At the r2SCAN+D4 level, BaMg2P2O8 [R-3] shows a static relative permittivity of 8.5.

At the DFT-PBEsol level, SrCa3S4 [Cmmm, #65] shows a hole effective mass (harmonic mean over directions) of 0.477 m_0, a Voigt–Reuss–Hill shear modulus of 39.58 GPa, a polycrystalline Young's modulus (Hill) of 97.12 GPa, a VRH Poisson's ratio of 0.227, a longitudinal sound velocity vl (polycrystalline) of 6.132 km s⁻¹ and a transverse elastic wave velocity in the polycrystal of 3.645 km s⁻¹.

At the DFT (LDA) level, manganese monoselenide [R-3m, #166] shows a magnetization M of 0.00 Bohr magnetons per atom.

At the DD-r2SCANH level, Li2TlAsS4 [I-42m] shows a calculated band gap Eg of 2.61 eV.